Calculated properties

Q: What does r2SCAN+rVV10 give for polar Pca2₁ Hf0.5Zr0.5O2 containing Ca on 3.12% of cation sites together with compensating O-site vacancies on 1.56% of O sites ((111) film, -1% biaxial strain, Zr16Hf15CaO63 SQS cell, homogeneous polarization switching with polar and spacer layers interchanged) (remark: not checked against measurements)?
A: The energy barrier to polarisation reversal, ΔE_b is 53.8 meV per formula unit, the energy of the switched state relative to the initial state, with the dopant sites unchanged is 21.6 meV per formula unit, the ½ΔP on switching, c-axis component is 51.1 μC/cm² and the spontaneous polarization along the film normal is 30.1 μC/cm².

Q: What does DFT (PBEsol) give for Nb/N co-substituted polar orthorhombic ZrO2, Nb at 12.5% of the cation sublattice and N at 6.25% of the anion sublattice (zero stress, single Zr28Nb4O60N4 SQS cell, homogeneous polarization switching with polar and spacer layers interchanged) (remark: not checked against measurements)?
A: The energy barrier to polarisation reversal, ΔE_b is 63.6 meV per formula unit, the energy of the switched state relative to the initial state, with the dopant sites unchanged is 34.8 meV per formula unit and the ½ΔP on switching, c-axis component is 57.4 μC/cm².

Task: estimate the DFT (PBEsol) result for polar Pca2₁ ZrO2 containing Mg on 9.38% of cation sites together with compensating O-site vacancies on 4.69% of O sites (stress-free, single Zr29Mg3O61 special quasirandom structure, collective polarization reversal through the Pbcm intermediate with oxygen crossing the cation planes) (remark: not checked against measurements; a more distorted form of the stress-free polar phase is lower).
Answer: energy barrier to polarisation reversal, ΔE_b 139.4 meV per formula unit, energy of the switched state relative to the initial state, with the dopant sites unchanged 29.9 meV per formula unit and ½ΔP on switching, c-axis component 72.6 μC/cm²

Task: estimate the DFT (PBEsol) result for polar Pca2₁ ZrO2 containing Sr on 3.12% of cation sites together with compensating O-site vacancies on 1.56% of O sites ((111) film, -2% biaxial strain, Zr31SrO63 SQS cell, homogeneous polarization switching with polar and spacer layers interchanged) (remark: not checked against measurements).
Answer: energy barrier to polarisation reversal, ΔE_b 37.0 meV per formula unit, energy of the switched state relative to the initial state, with the dopant sites unchanged 31.1 meV per formula unit and ½ΔP on switching, c-axis component 50.9 μC/cm²